Computed values

formula; symmetry; functional; result
Y6AsSe5; C2/m; r2SCAN meta-GGA; "free-carrier plasma frequency 4.39 eV; Fermi-surface rms average of vF 6.47 ×10⁵ m/s; product of resistivity and mean free path 17.6 ×10⁻¹⁶ Ω m²; minimum unscreened plasma frequency 3.97 eV; ħω_p (max) 4.69 eV; product of bulk resistivity and mean free path (ρ0λ) along the optimal axis 15.8 ×10⁻¹⁶ Ω m²"
LiCd3; P63/mmc; r2SCAN meta-GGA; "ħω_p (intraband, unscreened) 7.08 eV; minimum Drude plasma frequency over polarization directions 6.86 eV; lowest plasmon energy 8.46 eV; −ε′/ε″ (633 nm) 1.6; solar absorptance of an opaque sample 20 %; luminous transmittance of a 10 nm thick film 19 %"
CaAg2ZnGa; Imm2; r2SCAN meta-GGA; N(EF) 0.38 per eV per atom
C8H10K2O10; P21/c; r2SCAN+rVV10 shifted to the HSE06 gap; "real part of the refractive index at 589 nm with the electric field 4° off the a axis 1.53; nb(589 nm) 1.63; refractive index (589 nm, nearly ⊥ ab plane) 1.65"
Pt6AgSb; Fm-3m; r2SCAN meta-GGA; "Pt 5d orbital occupancy per atom 9.0; centre of gravity of the occupied Pt 5d states with respect to the Fermi energy -3.21 eV; Ag 4d orbital occupancy per atom 9.8; centre of gravity of the occupied Ag 4d states with respect to the Fermi energy -4.17 eV; Sb 5s orbital occupancy per atom 1.7; centre of gravity of the occupied Sb 5s states with respect to the Fermi energy -10.26 eV"
Hf4MnRu3; P4/mmm; r2SCAN meta-GGA; "Hf 5d orbital occupancy per atom 2.9; centre of gravity of the occupied Hf 5d states with respect to the Fermi energy -2.52 eV; Mn 3d orbital occupancy per atom 6.0; centre of gravity of the occupied Mn 3d states with respect to the Fermi energy -1.10 eV; Ru 4d orbital occupancy per atom 7.4; centre of gravity of the occupied Ru 4d states with respect to the Fermi energy -2.58 eV"
SrMoO3; P4/mmm; r2SCAN+U; "magnitude of CQ(Mo) 1.29 MHz; maximum molybdenum nuclear quadrupole resonance (NQR) frequency 0.386 MHz"
YHf4Rh5; P4/mmm; r2SCAN meta-GGA; "wavelength at the reflectance minimum 460 nm; minimum reflectance of the dip 32 %"
WNiP8; P-31c; r2SCAN meta-GGA; "N(EF) with SOC 0.17 per eV per atom; E_coh with spin-orbit coupling 4.18 eV per atom"
GeIrS4; C2/m; r2SCAN+rVV10; bulk elastic modulus 53 GPa
LaFeIrO6; P312; r2SCAN+U; "density of states effective mass for electrons 1.9 mₑ; effective DOS Nc (T = 300 K) 6.5e+19 cm⁻³; spacing of the two lowest conduction bands in the spin channel of the CBM 0.37 eV; hole effective mass mp* 5.9 mₑ; density-of-states mass md* for holes 14 mₑ; 300 K effective density of valence-band states NV 1.3e+21 cm⁻³"
La6ScGe2S14; P3; r2SCAN meta-GGA; C15 1.2 GPa